Computed values

We ran rev-vdW-DF2 on the reaction cyclo[CH2CH2CH2CH2CH2CH2]* → cyclo[CH2CH2CH2CH2CH2CH]* + H* on Mo/Si-terminated tetragonal MoSi2(110) and found that its d(C–H) at the transition state for the bond being cleaved is 1.77 Å, its magnitude of the TS imaginary frequency with the slab atoms held fixed is 530 cm^-1, its net adsorbate charge at the transition state from Bader analysis is -0.52 e and its ΔZPE‡ (forward) is -0.15 eV.
We ran rev-vdW-DF2 on the dissociation of CH3OH* into CH2OH* and H* on the Si-terminated HfSi(210) surface (lattice parameters b < c < a) and found that its d(C–H) at the transition state for the bond being cleaved is 1.67 Å, its magnitude of the TS imaginary frequency with the slab atoms held fixed is 957 cm^-1, its net adsorbate charge at the transition state from Bader analysis is -0.51 e and its ΔZPE‡ (forward) is -0.19 eV.
We ran rev-vdW-DF2 on CH3OH* → CH2OH* + H* on Ru(0001) with 1.3 hfac ligands per nm² preadsorbed (1.59 nm² cell, hfac: hexafluoroacetylacetonate) and found that its d(C–H) at the transition state for the bond being cleaved is 1.55 Å, its magnitude of the TS imaginary frequency with the slab atoms held fixed is 892 cm^-1, its net adsorbate charge at the transition state from Bader analysis is -0.03 e and its ΔZPE‡ (forward) is -0.16 eV.
When the reaction Ir(C2H4)2(acac)* → Ir(CH3C(O)CC(CH3)O)(C2H4)2* + H* on Ir(211) precovered with 5.5 H per nm² (1.82 nm² cell, acac: acetylacetonate) is calculated with rev-vdW-DF2, the d(C–H) at the transition state for the bond being cleaved is 1.53 Å, the magnitude of the TS imaginary frequency with the slab atoms held fixed is 852 cm^-1, the net adsorbate charge at the transition state from Bader analysis is 0.07 e and the ΔZPE‡ (forward) is -0.17 eV.
When the reaction Pt(CH3)2(cod)* → Pt(CH2)(CH3)(cod)* + H* on Pt(111) (cod: 1,5-cyclooctadiene) is calculated with rev-vdW-DF2 (remark: it probably has a faster way to split), the d(C–H) at the transition state for the bond being cleaved is 1.42 Å, the magnitude of the TS imaginary frequency with the slab atoms held fixed is 591 cm^-1, the net adsorbate charge at the transition state from Bader analysis is 0.43 e and the ΔZPE‡ (forward) is -0.12 eV.
We ran rev-vdW-DF2 on CH3CHCHCH2* dissociation to CH2CHCHCH2* + H* at the (100) surface of rhodium and found that its d(C–H) at the transition state for the bond being cleaved is 1.36 Å, its magnitude of the TS imaginary frequency with the slab atoms held fixed is 479 cm^-1, its net adsorbate charge at the transition state from Bader analysis is -0.09 e and its ΔZPE‡ (forward) is -0.12 eV.
When CH2NH2(ads) → CHNH2(ads) + H(ads) on Al-terminated D023-ZrAl3(110) is calculated with rev-vdW-DF2, the d(C–H) at the transition state for the bond being cleaved is 1.69 Å, the magnitude of the TS imaginary frequency with the slab atoms held fixed is 984 cm^-1, the net adsorbate charge at the transition state from Bader analysis is -1.59 e and the ΔZPE‡ (forward) is -0.19 eV.
We ran rev-vdW-DF2 on CH3CH2I* dissociation to CH2CH2I* + H* on N(CH3)2/Mo(110) with 4.5 N(CH3)2 species/nm² (lateral cell area: 1.12 nm²) (remark: the layer rearranges into a higher form than its reference, and a lower one may exist; a lower path, on which other bonds change too, may exist; a reactant or product has no intact minimum) and found that its d(C–H) at the transition state for the bond being cleaved is 1.47 Å, its magnitude of the TS imaginary frequency with the slab atoms held fixed is 1057 cm^-1, its net adsorbate charge at the transition state from Bader analysis is -0.48 e and its ΔZPE‡ (forward) is -0.15 eV.
We ran rev-vdW-DF2 on the reaction NiCp(NO)* → Ni(cyclo[CCHCHCHCH])(NO)* + H* on Ni-terminated δ-Ni2Si(100) (axes b < a < c) precovered with 2.9 N(CH3)2 per nm² (1.05 nm² cell) (remark: the surface itself rearranges) and found that its d(C–H) at the transition state for the bond being cleaved is 1.83 Å, its magnitude of the TS imaginary frequency with the slab atoms held fixed is 708 cm^-1, its net adsorbate charge at the transition state from Bader analysis is -0.73 e and its ΔZPE‡ (forward) is -0.16 eV.
We ran rev-vdW-DF2 on the reaction CH3CCH* → CH3CC* + H* on Al/Cu-terminated η2-CuAl(001) (axes b < c < a) and found that its d(C–H) at the transition state for the bond being cleaved is 1.83 Å, its magnitude of the TS imaginary frequency with the slab atoms held fixed is 678 cm^-1, its net adsorbate charge at the transition state from Bader analysis is -2.01 e and its ΔZPE‡ (forward) is -0.17 eV.
When the reaction MoCp2* → Mo(cyclo[CCHCHCHCH])(Cp)* + H* on Si-terminated Mo5Si3(110) is calculated with rev-vdW-DF2, the d(C–H) at the transition state for the bond being cleaved is 1.65 Å, the magnitude of the TS imaginary frequency with the slab atoms held fixed is 506 cm^-1, the net adsorbate charge at the transition state from Bader analysis is -0.14 e and the ΔZPE‡ (forward) is -0.10 eV.
We ran rev-vdW-DF2 on the CH(a) → C(a) + H(a) step on a NiAl(100) slab with Al termination and found that its d(C–H) at the transition state for the bond being cleaved is 1.73 Å, its magnitude of the TS imaginary frequency with the slab atoms held fixed is 1143 cm^-1, its net adsorbate charge at the transition state from Bader analysis is -2.61 e and its ΔZPE‡ (forward) is -0.14 eV.